{"formula": "chlorine-assisted abstraction H2O* + Cl* → HCl* + OH* on Rh(211) precovered with 5.6 Cl per nm²", "case": "1.07 nm² of surface per periodic cell", "xc": "RPBE//rev-vdW-DF2", "remark": "not checked against measurements", "energy change of the surface reaction, each species adsorbed on its own [eV]": 0.87}
{"formula": "yttrium aluminum nitride (YAl3N4)", "sg": "Cm, No. 8", "case": "point defect Ce_Al, atomically ordered alloy, substitution at the 2a Wyckoff site, 4 neighbouring N atoms, average site–N distance 1.96 Å", "xc": "DD-RSH-CAM", "remark": "not checked against measurements", "zero-phonon line for electron capture in charge state +1 [eV]": 2.17, "lattice relaxation energy for electron capture by the +1 charge state [eV]": 0.96, "mean energy of the phonons coupled to electron capture by a center of charge +1 [meV]": 78, "lower bound on the electron–phonon coupling strength (Huang–Rhys S) for electron capture at defect charge +1": 12.3, "classical activation energy for non-radiative electron capture by a centre of charge +1 [eV]": 0.38, "emission peak energy for radiative electron capture in charge state +1 [eV]": 1.21}
{"formula": "indium aluminum phosphide (InAlP2)", "sg": "P-4m2, No. 115", "case": "point defect Rh_In, optimal growth conditions for doping, Rh at -1.3 eV and In at -0.3 eV on a chemical-potential scale where the pure elements are 0", "xc": "r²SCAN with HSE06 band edges", "remark": "not checked against measurements", "E_form at the VBM (q = +2) [eV]": 1.82, "E_form at the VBM (q = +1) [eV]": 1.99, "E_form at the VBM (q = 0) [eV]": 2.68, "E_form at the VBM (q = -1) [eV]": 3.95, "E_form at the VBM (q = -2) [eV]": 5.83, "energy of defect formation with the Fermi level at the gap centre [eV]": 2.68}
{"formula": "Ru(0001) slab with an ordered (2×2) overlayer of O adatoms in threefold hcp positions (¼ monolayer)", "case": "Cl atom (bonded to W, and to 2 Ru of the surface) of intact adsorbed WCl5, θ = 0.99 nm⁻²", "xc": "r²SCAN on r²SCAN+rVV10 geometries", "atoms-in-molecules (AIM) charge on Cl in the ground state [e]": -0.44, "QTAIM charge of Cl in the presence of the core hole, including the hole's charge [e]": -0.01, "change in adsorbate Bader electron population from the ground state to the core-hole state (overestimates electron transfer)": 0.73}
{"formula": "(101) face of alpha-cristobalite SiO2 carrying 4.9 hydroxyls per square nanometre as single silanols", "case": "N atom (in C12H31GaN3; bonded to H, 2 C and Ga; donating an H bond to O) of reacted Ga(NEt2)3 (turned into C12H31GaN3 (with H from the slab, on O)), θ = 0.61 nm⁻²", "xc": "r²SCAN ΔSCF on r²SCAN+rVV10 geometries", "remark": "not checked against measurements; other products may be lower", "core-level N 1s binding-energy shift (relative to N bonded to 2 C and Ga in gaseous Ga(NEt2)3) [eV]": 2.72, "initial-state part of the N 1s shift (relative to N bonded to 2 C and Ga in gaseous Ga(NEt2)3) [eV]": 2.94, "final-state (screening) part of the N 1s shift (relative to N bonded to 2 C and Ga in gaseous Ga(NEt2)3) [eV]": -0.22}
{"formula": "gallium nitride (GaN)", "sg": "P63mc, No. 186", "case": "gallium recoil atom, WZ, 4 bonds to N, 192-atom cell, 0 K, knock-on ≈3° off [000-1], 69° from head-on with a bonded atom, impact parameter b = 0.2 Å to N 3.2 Å ahead, E_PKA = 51.4 eV, single run", "xc": "RPBE on r²SCAN geometries", "remark": "not checked against measurements", "maximum potential energy along the trajectory relative to the perfect crystal [eV]": 39.78}
{"formula": "Al(C2H5)3(ads) on Al3Sc(111) (Al/Sc-terminated, precovered with Cp at 2.5 × 10¹⁴ cm⁻²)", "case": "2.03 nm² of surface per periodic cell", "xc": "RPBE//rev-vdW-DF2", "remark": "the same calculation in rev-vdW-DF2 missed its lab check on clean surfaces; the surface itself rearranges", "ΔE_ads (negative for stable adsorption) [eV]": 0.71}
{"formula": "SiO2/GaN(1-100) interface with a nearby nitrogen vacancy", "case": "1.8 Å from interface 2 on the GaN side, site with 4 Ga neighbors", "xc": "r²SCAN", "remark": "one site in one model; shallow levels aren't counted; the defect moves or rebonds away from this site; a charge may be bound only by the small cell", "stable charge state q at EF = EV (GaN) [e]": 3, "favored charge state under n-type-limit conditions, EF = EC of GaN [e]": 1}
{"formula": "2H-MoSe2 (P63/mmc) substitutionally doped with oxygen to 3.2×10²⁰ cm⁻³ (1% of the selenium sites)", "case": "layered bulk, periodic dopants (q = 0), undoped r2SCAN+rVV10 cell, w/o SOC", "xc": "TASK on r²SCAN+rVV10 geometries", "remark": "not checked against measurements", "number of free charge carriers in the host bands per impurity atom": 0.00}
{"formula": "wurtzite AlN", "sg": "P63mc", "case": "B on Al's site next to interstitial H, charge 0, spin 1/2, about Cs symmetry, nucleus: B with 3 N at 1.60 Å and 2 Al at 2.45 to 2.46 Å, part of the defect and with the most spin", "xc": "HSE", "remark": "this charge is never the stable one", "¹¹B quadrupolar coupling constant CQ [MHz]": -0.27, "EFG asymmetry (Vxx − Vyy)/Vzz": 0.27, "Voronoi spin population of the atom [electrons]": 0.491, "atomic s spin population ρs (PAW sphere) [electrons]": 0.035, "local p-channel spin population (PAW-sphere projection) [electrons]": 0.261}
{"formula": "Rh-substituted Cu(110) (one host atom replaced in the top layer)", "xc": "rev-vdW-DF2", "remark": "this method missed its lab check on pure metals", "energy to replace one copper atom with rhodium using the elemental solids as reservoirs [eV]": 0.66, "segregation energy E_seg with respect to the same type of site at a depth of 3.7 Å (negative if this site is favoured) [eV]": 0.71}
{"formula": "amorphous mixed oxide of indium, gallium and zinc in the atomic proportions 2:3:1", "case": "O atom (bonded to 1 In, 1 Ga and 1 Zn; 3.39 Å from the defect) at an O vacancy (charge 0; the missing O was bonded to 3 In; nearest metals In at 1.8 Å, In at 2.0 Å, In at 2.5 Å, Zn at 3.4 Å and Ga at 3.5 Å)", "xc": "r²SCAN", "remark": "not checked against measurements; a learned potential made the glass; with the core hole its sign may differ", "initial-state O 1s binding energy relative to the average for oxygen in the defect-free film [eV]": -0.11, "initial-state contribution to the O 1s binding energy shift, referenced to the same atom with no defect present [eV]": 0.12}